Relaxed structures from a DFT study of Ti(N(CH3)2)2Cp adsorbed on Si/Ti-terminated C54-TiSi2(131) (axes a < b < c)

They can include metastable forms and reference structures, such as a clean host or a free molecule. Learned potentials proposed many of the starting structures, and made any amorphous part.

A slab (C9H17N2Si80Ti41), relaxed in rev-vdW-DF2 with the first 60 atoms held:
149
Lattice="15.1954 0 0 -5.8496 12.1247 0 0 0 25" pbc="T T F"
Si 11.738 0.119 6.04
Si 14.413 0.924 6
Ti 1.853 1.734 6.02
Si 4.489 2.544 6.04
Si 7.165 3.349 6
Ti 9.801 4.159 6.02
Si 12.437 4.969 6.04
Si -0.084 5.774 6
Ti 2.553 6.584 6.02
Si 5.189 7.394 6.04
Si 7.864 8.199 6
Ti 10.5 9.009 6.02
Si -2.059 9.819 6.04
Si 0.616 10.623 6
Ti 3.252 11.434 6.02
Si 3.791 0.17 6.575
Ti 6.427 0.98 6.596
Si 9.063 1.79 6.615
Si 11.738 2.595 6.575
Ti -0.821 3.405 6.596
Si 1.815 4.215 6.615
Si 4.49 5.019 6.575
Ti 7.126 5.83 6.596
Si 9.763 6.64 6.615
Si -2.758 7.444 6.575
Ti -0.122 8.255 6.596
Si 2.514 9.065 6.615
Si 5.189 9.869 6.575
Ti 7.826 10.679 6.596
Si -4.734 11.49 6.615
Si 10.264 0.332 8.302
Ti 12.9 1.142 8.322
Si 0.341 1.952 8.342
Si 3.016 2.757 8.302
Ti 5.652 3.567 8.322
Si 8.288 4.377 8.342
Si 10.963 5.181 8.302
Ti -1.596 5.992 8.322
Si 1.04 6.802 8.342
Si 3.715 7.606 8.302
Ti 6.351 8.417 8.322
Si 8.988 9.227 8.342
Si -3.533 10.031 8.302
Ti -0.897 10.842 8.322
Si 1.74 11.652 8.342
Ti 2.279 0.388 8.898
Si 4.915 1.198 8.918
Si 7.59 2.002 8.878
Ti 10.226 2.812 8.898
Si 12.862 3.623 8.918
Si 0.342 4.427 8.878
Ti 2.978 5.237 8.898
Si 5.614 6.048 8.918
Si 8.289 6.852 8.878
Ti 10.925 7.662 8.898
Si -1.634 8.473 8.918
Si 1.041 9.277 8.878
Ti 3.677 10.087 8.898
Si 6.313 10.898 8.918
Si 8.988 11.702 8.878
Si 14.044 2.157 10.629
Si 6.798 4.578 10.62
Si -0.449 7.012 10.624
Si 7.514 9.432 10.611
Si 0.263 11.85 10.617
Ti 8.735 0.556 10.665
Si 11.362 1.37 10.68
Ti 1.475 2.982 10.688
Si 4.114 3.803 10.695
Ti 9.422 5.399 10.676
Si 12.056 6.226 10.681
Ti 2.163 7.843 10.709
Si 4.832 8.648 10.661
Ti 10.121 10.257 10.671
Si -2.424 11.07 10.675
Si 3.447 1.442 11.186
Ti 6.073 2.207 11.224
Si 11.394 3.867 11.166
Ti -1.183 4.632 11.184
Si 4.138 6.301 11.201
Ti 6.786 7.063 11.184
Si -3.108 8.721 11.157
Ti -0.46 9.478 11.247
Si 4.843 11.133 11.197
Ti 7.478 11.907 11.188
Si 0.726 0.619 11.259
Si 8.66 3.033 11.281
Si 1.434 5.466 11.271
Si 9.372 7.888 11.267
Si 2.134 10.319 11.341
Si 10.021 1.562 12.86
Ti 12.515 2.389 12.879
Si 2.753 4.018 12.924
Ti 5.285 4.797 12.889
Si 10.703 6.417 12.907
Ti -1.986 7.24 12.872
Ti 6.007 9.646 12.858
Si -3.819 11.294 12.911
Ti -1.268 12.075 12.868
Si 7.17 0.737 12.987
Si -0.078 3.184 12.985
Si 7.866 5.581 12.96
Si 3.441 8.849 12.954
Si 8.565 10.439 12.962
Si 0.615 8.048 13.129
Ti 1.944 1.664 13.445
Ti 9.905 4.065 13.429
Si -0.083 5.628 13.388
Si 5.368 7.244 13.433
Ti 10.59 8.927 13.434
Si -2.021 9.682 13.425
Si 14.48 0.787 13.475
Si 4.621 2.388 13.53
Si 7.252 3.201 13.522
Si 12.577 4.834 13.526
Si 7.946 8.05 13.488
Si 6.1 12.085 13.487
Ti 2.644 6.561 13.621
Si 0.715 10.521 13.562
Ti 3.373 11.305 13.628
H 8.668 0.468 15.239
Ti 1.971 9.092 15.452
H 5.134 9.18 15.617
N 3.578 10.612 15.578
N 2.687 6.917 15.679
H 0.79 5.913 15.819
H -1.09 9.825 15.81
H 4.744 7.405 16.026
C 3.388 11.997 16.013
H 2.211 4.873 16.077
H 10.205 0.378 16.168
C 4.78 10.043 16.197
H 5.601 10.783 16.188
C 1.794 5.881 16.258
H 4.299 5.749 16.434
C 3.943 6.795 16.449
C -0.209 9.638 16.416
H 0.672 11.672 16.604
H -0.333 7.449 16.746
C 0.722 10.614 16.848
C 0.189 8.385 16.919
H 2.776 12.12 16.921
H 4.604 9.727 17.244
H 1.701 5.998 17.354
H 3.791 7.083 17.508
C 1.362 8.584 17.701
C 1.686 9.958 17.66
H 2.529 10.418 18.168
H 1.905 7.828 18.259

A slab (C9H17N2Si80Ti41), relaxed in rev-vdW-DF2 with the first 60 atoms held:
149
Lattice="15.1954 0 0 -5.8496 12.1247 0 0 0 25" pbc="T T F"
Si 11.738 0.119 6.04
Si 14.413 0.924 6
Ti 1.853 1.734 6.02
Si 4.489 2.544 6.04
Si 7.165 3.349 6
Ti 9.801 4.159 6.02
Si 12.437 4.969 6.04
Si -0.084 5.774 6
Ti 2.553 6.584 6.02
Si 5.189 7.394 6.04
Si 7.864 8.199 6
Ti 10.5 9.009 6.02
Si -2.059 9.819 6.04
Si 0.616 10.623 6
Ti 3.252 11.434 6.02
Si 3.791 0.17 6.575
Ti 6.427 0.98 6.596
Si 9.063 1.79 6.615
Si 11.738 2.595 6.575
Ti -0.821 3.405 6.596
Si 1.815 4.215 6.615
Si 4.49 5.019 6.575
Ti 7.126 5.83 6.596
Si 9.763 6.64 6.615
Si -2.758 7.444 6.575
Ti -0.122 8.255 6.596
Si 2.514 9.065 6.615
Si 5.189 9.869 6.575
Ti 7.826 10.679 6.596
Si -4.734 11.49 6.615
Si 10.264 0.332 8.302
Ti 12.9 1.142 8.322
Si 0.341 1.952 8.342
Si 3.016 2.757 8.302
Ti 5.652 3.567 8.322
Si 8.288 4.377 8.342
Si 10.963 5.181 8.302
Ti -1.596 5.992 8.322
Si 1.04 6.802 8.342
Si 3.715 7.606 8.302
Ti 6.351 8.417 8.322
Si 8.988 9.227 8.342
Si -3.533 10.031 8.302
Ti -0.897 10.842 8.322
Si 1.74 11.652 8.342
Ti 2.279 0.388 8.898
Si 4.915 1.198 8.918
Si 7.59 2.002 8.878
Ti 10.226 2.812 8.898
Si 12.862 3.623 8.918
Si 0.342 4.427 8.878
Ti 2.978 5.237 8.898
Si 5.614 6.048 8.918
Si 8.289 6.852 8.878
Ti 10.925 7.662 8.898
Si -1.634 8.473 8.918
Si 1.041 9.277 8.878
Ti 3.677 10.087 8.898
Si 6.313 10.898 8.918
Si 8.988 11.702 8.878
Si 14.051 2.175 10.613
Si 6.809 4.582 10.607
Si -0.422 6.995 10.628
Si 7.497 9.446 10.633
Si 0.248 11.845 10.618
Ti 8.721 0.545 10.671
Si 11.353 1.366 10.676
Ti 1.472 2.991 10.72
Si 4.145 3.797 10.655
Ti 9.412 5.41 10.678
Si 12.059 6.219 10.674
Ti 2.183 7.828 10.678
Si 4.814 8.648 10.677
Ti 10.121 10.26 10.684
Si -2.432 11.072 10.694
Si 11.373 3.85 11.127
Si 3.456 1.442 11.185
Ti 6.083 2.208 11.189
Si 4.153 6.284 11.189
Ti 6.783 7.064 11.168
Si 9.372 7.902 11.244
Si -3.11 8.711 11.182
Ti -0.474 9.469 11.248
Si 4.839 11.142 11.168
Ti 7.469 11.923 11.206
Si 0.734 0.617 11.29
Si 8.656 3.033 11.262
Ti -1.172 4.646 11.321
Si 1.491 5.465 11.264
Si 2.107 10.309 11.29
Ti -1.975 7.218 12.836
Si 10.007 1.565 12.902
Ti 12.531 2.378 12.857
Si 2.767 3.994 12.931
Ti 5.305 4.792 12.855
Si 3.471 8.845 12.857
Ti 5.965 9.677 12.877
Si -3.785 11.285 12.949
Ti -1.265 12.061 12.896
Si 7.163 0.721 12.955
Si 7.836 5.602 12.962
Si 10.605 6.474 12.974
Si 0.641 7.992 13.024
Si 8.564 10.461 12.99
Si 0.006 3.205 13.077
Si 12.316 4.822 13.311
Ti 9.843 4.07 13.414
Si 5.425 7.249 13.435
Ti 10.589 8.941 13.446
Ti 3.357 11.341 13.434
Si 14.463 0.791 13.456
Ti 1.969 1.679 13.476
Si 4.661 2.388 13.456
Si 7.247 3.192 13.473
Si 7.919 8.071 13.48
Si -1.955 9.648 13.527
Si 0.712 10.47 13.53
Si 6.025 12.116 13.527
Ti 2.739 6.445 13.639
Si 0.045 5.663 13.726
Ti 1.585 4.235 15.336
H 2.328 7.748 15.349
H 1.997 0.956 15.417
H -1.552 3.732 15.566
H 4.736 4.371 15.559
N -0.286 5.45 15.592
N 3.127 5.763 15.586
C 1.855 1.948 15.919
H -2.39 5.277 15.87
H 5.207 6.051 15.885
H 0.384 7.458 15.881
C -1.466 4.705 16.065
C 4.43 5.291 16.08
C 2.891 7.117 16.097
H -0.359 1.984 16.239
C -0.281 6.724 16.343
H -1.295 7.163 16.341
H 3.841 7.643 16.283
H 3.967 2.502 16.386
C 0.621 2.367 16.512
C 2.909 2.637 16.595
H 2.278 7.144 17.013
H -1.402 4.548 17.154
H 4.417 5.089 17.167
H 0.024 6.55 17.391
C 0.921 3.337 17.492
C 2.328 3.508 17.539
H 0.211 3.86 18.125
H 2.856 4.186 18.204

A slab (C9H17N2Si80Ti41), relaxed in rev-vdW-DF2 with the first 60 atoms held:
149
Lattice="15.1954 0 0 -5.8496 12.1247 0 0 0 25" pbc="T T F"
Si 11.738 0.119 6.04
Si 14.413 0.924 6
Ti 1.853 1.734 6.02
Si 4.489 2.544 6.04
Si 7.165 3.349 6
Ti 9.801 4.159 6.02
Si 12.437 4.969 6.04
Si -0.084 5.774 6
Ti 2.553 6.584 6.02
Si 5.189 7.394 6.04
Si 7.864 8.199 6
Ti 10.5 9.009 6.02
Si -2.059 9.819 6.04
Si 0.616 10.623 6
Ti 3.252 11.434 6.02
Si 3.791 0.17 6.575
Ti 6.427 0.98 6.596
Si 9.063 1.79 6.615
Si 11.738 2.595 6.575
Ti -0.821 3.405 6.596
Si 1.815 4.215 6.615
Si 4.49 5.019 6.575
Ti 7.126 5.83 6.596
Si 9.763 6.64 6.615
Si -2.758 7.444 6.575
Ti -0.122 8.255 6.596
Si 2.514 9.065 6.615
Si 5.189 9.869 6.575
Ti 7.826 10.679 6.596
Si -4.734 11.49 6.615
Si 10.264 0.332 8.302
Ti 12.9 1.142 8.322
Si 0.341 1.952 8.342
Si 3.016 2.757 8.302
Ti 5.652 3.567 8.322
Si 8.288 4.377 8.342
Si 10.963 5.181 8.302
Ti -1.596 5.992 8.322
Si 1.04 6.802 8.342
Si 3.715 7.606 8.302
Ti 6.351 8.417 8.322
Si 8.988 9.227 8.342
Si -3.533 10.031 8.302
Ti -0.897 10.842 8.322
Si 1.74 11.652 8.342
Ti 2.279 0.388 8.898
Si 4.915 1.198 8.918
Si 7.59 2.002 8.878
Ti 10.226 2.812 8.898
Si 12.862 3.623 8.918
Si 0.342 4.427 8.878
Ti 2.978 5.237 8.898
Si 5.614 6.048 8.918
Si 8.289 6.852 8.878
Ti 10.925 7.662 8.898
Si -1.634 8.473 8.918
Si 1.041 9.277 8.878
Ti 3.677 10.087 8.898
Si 6.313 10.898 8.918
Si 8.988 11.702 8.878
Si 14.047 2.161 10.62
Si 6.814 4.583 10.611
Si -0.436 6.997 10.614
Si 7.494 9.435 10.633
Si 0.253 11.85 10.616
Ti 8.724 0.548 10.675
Si 11.357 1.374 10.68
Ti 1.466 2.991 10.713
Si 4.13 3.794 10.663
Ti 9.421 5.407 10.671
Si 12.075 6.22 10.675
Ti 2.186 7.832 10.653
Si 4.812 8.646 10.684
Ti 10.122 10.258 10.685
Si -2.436 11.077 10.691
Si 3.433 1.446 11.202
Ti 6.091 2.21 11.174
Si 11.387 3.87 11.152
Si 4.147 6.286 11.19
Ti 6.777 7.059 11.191
Si -3.104 8.716 11.186
Ti -0.479 9.48 11.226
Si 4.848 11.142 11.17
Ti 7.465 11.909 11.194
Si 0.723 0.617 11.285
Si 8.675 3.037 11.263
Ti -1.156 4.624 11.251
Si 1.439 5.47 11.34
Si 9.369 7.896 11.259
Si 2.115 10.305 11.277
Si 10.003 1.568 12.916
Ti 12.515 2.392 12.863
Ti 5.305 4.796 12.854
Si 10.669 6.45 12.915
Ti -1.968 7.231 12.871
Si 3.458 8.828 12.878
Ti 5.963 9.66 12.888
Si -3.792 11.288 12.905
Ti -1.257 12.07 12.88
Si 7.17 0.734 12.954
Si 2.753 4.015 12.962
Si 7.864 5.591 12.962
Si 0.637 8.004 12.963
Si 8.578 10.466 12.998
Si -0.061 3.176 13.132
Si 14.392 0.779 13.443
Si 4.684 2.392 13.415
Ti 9.888 4.079 13.43
Si 12.463 4.842 13.406
Ti 10.591 8.94 13.444
Ti 3.352 11.338 13.43
Si 7.242 3.202 13.489
Si 5.379 7.227 13.486
Si 7.928 8.064 13.473
Si -1.935 9.669 13.535
Si 0.701 10.475 13.506
Si 6.015 12.109 13.523
Ti 1.983 1.707 13.638
Si -0.01 5.657 13.556
Ti 2.665 6.452 13.624
H 1.013 0.598 15.299
Ti 1.27 4.247 15.453
N 2.326 2.265 15.611
H -1.865 4.367 15.69
N 2.592 6.065 15.678
H 1.071 7.579 15.762
H 4.14 3.314 15.915
H 4.492 5.11 15.879
C 1.746 0.993 16.053
H 2.729 8.162 16.056
H 2.532 0.232 16.191
C 2.03 7.323 16.23
H 4.205 1.604 16.337
C -0.995 4.31 16.338
C 3.561 2.502 16.364
C 3.853 5.826 16.407
H -0.718 2.116 16.511
H 4.434 6.764 16.479
H -0.521 6.452 16.712
C -0.393 3.118 16.785
C -0.283 5.406 16.881
H 1.158 1.06 16.984
H 1.879 7.253 17.324
H 3.36 2.75 17.424
H 3.666 5.462 17.437
C 0.686 3.474 17.641
C 0.755 4.883 17.698
H 1.341 2.792 18.175
H 1.472 5.455 18.282

A slab (C9H17N2Si80Ti41), relaxed in rev-vdW-DF2 with the first 60 atoms held:
149
Lattice="15.1954 0 0 -5.8496 12.1247 0 0 0 25" pbc="T T F"
Si 11.738 0.119 6.04
Si 14.413 0.924 6
Ti 1.853 1.734 6.02
Si 4.489 2.544 6.04
Si 7.165 3.349 6
Ti 9.801 4.159 6.02
Si 12.437 4.969 6.04
Si -0.084 5.774 6
Ti 2.553 6.584 6.02
Si 5.189 7.394 6.04
Si 7.864 8.199 6
Ti 10.5 9.009 6.02
Si -2.059 9.819 6.04
Si 0.616 10.623 6
Ti 3.252 11.434 6.02
Si 3.791 0.17 6.575
Ti 6.427 0.98 6.596
Si 9.063 1.79 6.615
Si 11.738 2.595 6.575
Ti -0.821 3.405 6.596
Si 1.815 4.215 6.615
Si 4.49 5.019 6.575
Ti 7.126 5.83 6.596
Si 9.763 6.64 6.615
Si -2.758 7.444 6.575
Ti -0.122 8.255 6.596
Si 2.514 9.065 6.615
Si 5.189 9.869 6.575
Ti 7.826 10.679 6.596
Si -4.734 11.49 6.615
Si 10.264 0.332 8.302
Ti 12.9 1.142 8.322
Si 0.341 1.952 8.342
Si 3.016 2.757 8.302
Ti 5.652 3.567 8.322
Si 8.288 4.377 8.342
Si 10.963 5.181 8.302
Ti -1.596 5.992 8.322
Si 1.04 6.802 8.342
Si 3.715 7.606 8.302
Ti 6.351 8.417 8.322
Si 8.988 9.227 8.342
Si -3.533 10.031 8.302
Ti -0.897 10.842 8.322
Si 1.74 11.652 8.342
Ti 2.279 0.388 8.898
Si 4.915 1.198 8.918
Si 7.59 2.002 8.878
Ti 10.226 2.812 8.898
Si 12.862 3.623 8.918
Si 0.342 4.427 8.878
Ti 2.978 5.237 8.898
Si 5.614 6.048 8.918
Si 8.289 6.852 8.878
Ti 10.925 7.662 8.898
Si -1.634 8.473 8.918
Si 1.041 9.277 8.878
Ti 3.677 10.087 8.898
Si 6.313 10.898 8.918
Si 8.988 11.702 8.878
Si 14.05 2.172 10.626
Si 6.803 4.588 10.626
Si -0.43 7.012 10.617
Si 7.492 9.431 10.614
Si 0.252 11.851 10.633
Ti 8.727 0.559 10.666
Si 11.366 1.387 10.679
Ti 1.481 2.978 10.666
Si 4.114 3.795 10.687
Ti 9.428 5.411 10.671
Si 12.07 6.228 10.687
Ti 2.189 7.811 10.671
Si 4.819 8.649 10.675
Ti 10.113 10.26 10.667
Si -2.43 11.067 10.689
Si 3.456 1.428 11.203
Ti 6.093 2.215 11.171
Si 11.396 3.879 11.178
Ti -1.17 4.638 11.247
Si 4.159 6.285 11.176
Ti 6.776 7.06 11.202
Si -3.12 8.728 11.22
Si 2.137 10.309 11.246
Si 4.847 11.15 11.161
Ti 7.46 11.915 11.155
Si 0.733 0.623 11.268
Si 8.676 3.048 11.265
Si 1.425 5.451 11.29
Si 9.361 7.898 11.293
Ti -0.495 9.483 11.303
Si 10.008 1.576 12.9
Ti 12.52 2.402 12.884
Si 2.765 3.948 12.908
Ti 5.276 4.794 12.886
Si 10.702 6.428 12.876
Ti -1.934 7.223 12.879
Si 3.468 8.827 12.899
Ti 5.959 9.661 12.87
Si 8.525 10.437 12.919
Si -3.847 11.267 12.864
Ti -1.265 12.05 12.911
Si 7.179 0.779 12.967
Si -0.038 3.141 12.998
Si 7.877 5.588 12.964
Si 0.662 7.968 12.978
Si 14.409 0.745 13.398
Ti 9.902 4.079 13.44
Ti 2.678 6.471 13.449
Si 0.831 10.506 13.381
Ti 3.362 11.347 13.423
Si 4.712 2.362 13.457
Si 7.247 3.216 13.494
Si 12.548 4.847 13.545
Si 0.015 5.621 13.524
Si 5.339 7.241 13.52
Si 7.888 8.047 13.479
Si 6.046 12.103 13.515
Ti 1.961 1.565 13.616
Ti 10.543 8.961 13.611
Si -2.038 9.678 13.562
H 11.398 7.662 15.466
Ti -3.226 11.066 15.483
N 10.377 9.534 15.614
N 1.868 1.132 15.661
H 8.761 10.9 15.743
H -0.161 10.303 15.833
H 3.724 2.199 15.855
H -0.17 0.558 15.95
H 2.256 3.196 16.059
H 9.718 7.567 16.092
C 10.643 8.169 16.105
C 2.705 2.205 16.259
H 8.376 9.256 16.256
C 9.163 10.032 16.277
C 0.594 1.195 16.404
H 0.196 2.227 16.396
C -1.033 10.536 16.436
H 4.961 0.621 16.646
H -1.939 8.53 16.749
C -1.97 9.6 16.933
C -1.412 11.822 16.878
H 11.05 8.146 17.131
H 9.351 10.304 17.334
H 2.764 2.104 17.358
H 0.732 0.898 17.462
C -2.916 10.308 17.724
C -2.57 11.674 17.695
H 2.757 0.337 18.227
H -3.753 9.883 18.272
